Calculated properties

According to HSE06, Hf3Zr2C4N [R-3m] has an average DOS within approximately ±0.4 eV of the Fermi level of 0.126 states/eV per atom.
At the HSE06 level, the (100) face of Pu2Pd2In [P4/mbm] (11.1 Å thick film) (remark: not the ground state; doubtful: it includes the strain energy of another functional's geometry) shows a specific surface energy of 1.13 J/m².